First-principles data

When non-defect Zn-O bond near the interface of a-InGaZn₄O₇ covered by a-Al₂O₃ (0.1 Å into the amorphous InGaZn4O7 from interface 2, total charge 0, reaction: Zn-O + H2 → Zn-H + H-O) is calculated with HISS + transition-state theory with a kT/h prefactor (remark: one path at one site in one model; not checked against measurements), the base-10 logarithm of the zero-point-corrected forward rate in s⁻¹ at 125 °C is 0.9, the base-10 logarithm of the zero-point-corrected forward rate in s⁻¹ at 400 °C is 6.0, the log10 kr (s⁻¹, ZPE-corrected, T = 125 °C) is -1.2 and the log10 kr (s⁻¹, ZPE-corrected, T = 400 °C) is 4.8.
When Sn(OH)₃-OZn(OH)(H₂O)₂(aq) (reactant, before attack at the bond written as a dash) is calculated with ωB97M-V/SMD//B3LYP-D4, the Wiberg bond index of the Sn–O bond to the leaving group is 0.90, the IAO partial charge of the central Sn is 1.97 e, the net atomic charge of the leaving O from IAO population analysis is -1.22 e, the E(HOMO) is -10.259 eV and the LUMO energy level (E_LUMO, potentially a diffuse state) is -0.176 eV.
When CF₄ at bare θ-TaN(0001) with Ta termination (molecularly adsorbed at 1.12 per nm²) is calculated with r²SCAN+rVV10 (remark: the surface is metastable, as it has a lower form), the net charge of the adsorbed species by Bader partitioning is -0.06 e and the ΔWF on adsorption is -0.16 eV.
We ran B2GP-PLYP-D3(BJ)//ωB97X-D3(BJ) on the gas-phase dissociative ionization e⁻ + Ni(CO)2(PMe3) → Ni(CO)2⁺ + PMe3 + 2 e⁻ (remark: not checked against measurements; the double hybrid and the other functionals disagree) and found that its thermodynamic threshold (T = 0 K) is 10.92 eV.
We ran r2SCAN on a free-standing 0.77 nm diameter [110] nanowire of tetragonal TaP in I4₁md, No. 109 (14-atom Ta₇P₇ repeat unit) (remark: not checked against measurements; partly reconstructed from the ideal cut) and found that its energy per atom relative to the bulk crystal at 0 K is 0.960 eV atom⁻¹ and its excess energy normalized by the nominal surface area at 0 K is 1.89 J m⁻².
We ran binary-encounter-Bethe (BEB) theory on Hartree-Fock orbitals with an ωB97M-V threshold on gaseous TeCl(NH2) (name: amidochlorotellurium) (remark: not checked against measurements) and found that its Maxwellian electron-impact ionization rate coefficient at Te = 2 eV is 5.4e-16 m³/s, its Maxwellian electron-impact ionization rate coefficient at Te = 3 eV is 3.5e-15 m³/s, its Maxwellian electron-impact ionization rate coefficient at Te = 5 eV is 1.9e-14 m³/s and its Maxwellian electron-impact ionization rate coefficient at Te = 10 eV is 8.5e-14 m³/s.
We ran LAK on r²SCAN geometries on an O atom (of a hydroxyl; neighbours Zn at 2.01 Å (which has 4 O), In at 2.29 Å (6 O), In at 2.40 Å (5 O); H at 0.993 Å; 0.99 Å from the defect) at interstitial H (charge +1; as a hydroxyl; nearest metals Zn at 2.3 Å, Zn at 2.3 Å, In at 2.6 Å, Ga at 2.8 Å and In at 3.0 Å) in amorphous In-Ga-Zn-O (In:Ga:Zn = 2:1:1) (remark: such values missed their lab check; a learned potential made the glass) and found that its ¹⁷O NMR quadrupolar coupling parameter C_Q is -4.65 MHz and its ηQ is 0.36.
We ran PBE0-D3(BJ) on r²SCAN+rVV10 geometries on the reaction Si-O + HBr → Si-Br + H-O of one molecule with one Si-O bond in organosilicate glass (SiCOH) with CH3/Si = 2/3 (Si₂₇C₁₈O₄₅H₅₄ model) (search over bonds of this kind, lowest result) (remark: the same calculation in r2SCAN+rVV10 missed its lab check on reaction energies; the glass is a bond-switching model) and found that its energy change on reaction, starting from the free gas and the gas-free glass (negative when favoured) is -0.27 eV.
We ran r2SCAN on H at an interstitial site in low-density amorphous InGaZnO₄, ρ = 5.53 g cm⁻³ (remark: a learned potential made the glass; probably too shallow; leaves out levels buried in the valence band) and found that its standard deviation among sites of the filled Kohn-Sham level of hydrogen, charge state -1 is 0.21 eV.
When tetragonal PtPb₂ in I4/mcm, No. 140 (r2SCAN-relaxed structure) is calculated with PBEsol + Boltzmann transport with a constant relaxation time (remark: the same calculation in r2SCAN missed its lab check on Hall coefficients for a constant mean free path; the mean Hall coefficient's sign depends on the scattering that is assumed), the ordinary RH at 295 K (H ∥ a, low-field limit, negative if electron-like) is 0.165 ×10⁻¹⁰ m³/C, the low-field ordinary Hall coefficient RH at 295 K for B ∥ c is -1.25 ×10⁻¹⁰ m³/C and the direction-averaged ordinary low-field Hall coefficient RH at 295 K (negative for electrons) is -0.308 ×10⁻¹⁰ m³/C.
When a substrate-free ZrO₂ film 6 cation layers thick, cut parallel to the (001) plane of the monoclinic P21/c crystal (with 1 adsorbed H₂O per face in a 27 Å² surface unit cell) is calculated with r²SCAN+rVV10 (remark: not checked against measurements), the mean effective coordination number CN_eff for cation plane 1 from the top surface and its counterpart from the bottom surface is 6.1, the mean effective coordination number CN_eff for cation plane 2 from the top surface and its counterpart from the bottom surface is 6.6 and the mean effective coordination number CN_eff for cation plane 3 from the top surface and its counterpart from the bottom surface is 6.7.
We ran HSE06 ΔSCF on r²SCAN geometries on an In atom (with a share of the trapped electrons; neighbours O at 2.10, 2.14, 2.39 and 2.49 Å; nearest metal Ga at 2.75 Å; 1.9 Å from the defect) at an O vacancy (charge 0; the missing O was bonded to 2 In and 1 Ga; nearest metals Ga at 1.6 Å, In at 1.9 Å, In at 2.4 Å, Ga at 3.0 Å and Ga at 3.4 Å) in amorphous In-Ga oxide (In:Ga = 1:2) (remark: not checked against measurements; a learned potential made the glass) and found that its In 3d chemical shift in binding energy, referenced to the average of all In sites in the defect-free film is -0.36 eV.
We ran r²SCAN+rVV10//rev-vdW-DF2 on BBB adsorbed on Rh(211) (remark: the same calculation in rev-vdW-DF2 missed its lab check; the surface itself rearranges; some starts fell apart, so it may be short-lived; the slab's lower magnetic state isn't used) and found that its formation energy (reference species: BH₃(g), H₂(g)) is -5.25 eV.
When an In atom (neighbours O at 2.05, 2.11, 2.13 and 2.29 Å; nearest metal Ga at 2.90 Å; 4.99 Å from the defect) with the most spin in its sphere at an O vacancy (charge +1; the missing O was bonded to 2 Ga and 1 Zn; nearest metals Zn at 2.0 Å, Ga at 2.3 Å, Ga at 2.4 Å, Ga at 3.0 Å and In at 3.4 Å) in amorphous In-Ga-Zn-O (In:Ga:Zn = 1:3:2) is calculated with LAK on r²SCAN geometries (remark: not checked against measurements; a learned potential made the glass; the isotropic part lacks core polarization; this form is never the stable one in HSE06), the Fermi contact term for ¹¹⁵In is 2437 MHz, the principal ¹¹⁵In hyperfine coupling constant of least magnitude is 2375 MHz, the middle eigenvalue of the In-115 hyperfine matrix (ordered by magnitude) is 2381 MHz and the ¹¹⁵In hyperfine interaction along the principal axis of strongest coupling is 2555 MHz.
When an interstitial In solute atom in amorphous Si:H with c_H = 10 at.% (total charge +1, sample mean over the set of cells) is calculated with r²SCAN+rVV10 on r²SCAN geometries (remark: not checked against measurements; a learned potential made the glass; a lower path may be missing; a saddle is unconfirmed; may be too low, as a lower state was found), the energy barrier to migrate 10 Å from the most stable site is 2.66 eV.
When CoCp(CO)2 adsorbed on Si(100)-(2×1), with one H on each dimer atom (coverage 0.85 per nm², intact) is calculated with r²SCAN+rVV10, the net charge of the adsorbed species by Bader partitioning is -0.02 e and the shift in the local vacuum level above the surface upon adsorption is -0.14 eV.
When gaseous CrOCl (name: chlorooxochromium) is calculated with ωB97X-D3(BJ), the Hirshfeld charge on Cr is 0.65 e, the Hirshfeld charge on O is -0.37 e, the Hirshfeld charge on Cl is -0.28 e, the unpaired spin population on chromium from Hirshfeld analysis is 3.17, the unpaired spin population on oxygen from Hirshfeld analysis is -0.20 and the unpaired spin population on chlorine from Hirshfeld analysis is 0.03.
We ran HSE06 on Sb_Y in YAG (Y₃Al₅O₁₂) in Ia3̄d, No. 230 (remark: a further charge may be stable) and found that its highest stable charge state is 2 e and its minimum stable charge state is 0.00 e.
We ran r2SCAN on the S_O-Hᵢ complex in monoclinic HfO₂ in P2₁/c, No. 14 (net charge -1, at the O lattice position having 3 Hf atoms 2.04 to 2.14 Å away) and found that its q_Bader(O) for one atom 3.8 Å from the defect center is -1.35 e and its q_Bader(O) for one atom 5.3 Å from the defect center is -1.29 e.
We ran a mean-field microkinetic model on r²SCAN+rVV10//rev-vdW-DF2 (worse than guessing on published processes) on thermal atomic layer deposition of IrAl from IrH(PF₃)₄ followed by AlH(CH₃)₂ on the mixed Al/Ir-terminated IrAl(110) surface (doses: 10 Pa for 2 s then 100 Pa for 10 s, with 5 s purges) (remark: this model missed its lab check; growth from the precursor alone may be false; saturation is unsure, as dense layers rebuild the surface; the cycles deposit an excess of the co-reactant's metal, with solid C favoured; the co-reactant alone keeps depositing its own metal) and found that its net growth per cycle (GPC) of Al at 400 °C is 2.7 atoms/nm² and its net growth per cycle (GPC) of Ir at 400 °C is 0.00 atoms/nm².
We ran HSE06 on Pᵢ in zinc-blende InAs in F4̄3m, No. 216 (remark: a lower state may be missing; this method missed its lab check) and found that its highest stable charge state is 1 e and its minimum stable charge state is 0.00 e.
We ran transition-state theory on r²SCAN+rVV10 with RPBE's prefactor on a single Ir adatom on fcc Co(100) (remark: this method missed its lab check on barriers) and found that its single-path hopping rate in the most favorable direction at 25 °C is 1.2e-05 s⁻¹, its single-path hopping rate in the most favorable direction at 100 °C is 0.035 s⁻¹, its single-path hopping rate in the most favorable direction at 250 °C is 320 s⁻¹ and its single-path hopping rate in the most favorable direction at 400 °C is 50000 s⁻¹.
We ran rev-vdW-DF2 on the reaction MoOCl4(g) + 5/3 Si3H8(g) → MoSi2(s) + 2 SiCl2(g) + SiO(g) + 20/3 H2(g) (remark: this method missed its lab check, putting depositions too far uphill) and found that its electronic energy of reaction is -0.37 eV, its reaction free energy ΔG(T = 200 °C, pi = 1 bar for each gas) is -4.60 eV, its reaction free energy ΔG(T = 300 °C, pi = 1 bar for each gas) is -5.39 eV and its reaction free energy ΔG(T = 400 °C, pi = 1 bar for each gas) is -6.18 eV.
When gaseous RhMeCl (name: chloro(methyl)rhodium) is calculated with ωB97M-V//ωB97X-D3(BJ), the weight of Rh-centered 4d orbitals in the relaxed anion's excess-electron orbital is 57 %, the weight of Rh-centered 5s orbitals in the relaxed anion's excess-electron orbital is 26 %, the weight of C-centered 2p orbitals in the relaxed anion's excess-electron orbital is 13 % and the r_rms of the extra electron's orbital in the relaxed anion is 1.5 Å.